First-principles data

RPBE//rev-vdW-DF2 predicts that the dissociation of adsorbed CHNH₂ into adsorbed CNH₂ and H on Ru(10-11) has an activation barrier from the adsorbed reactant of 0.44 eV.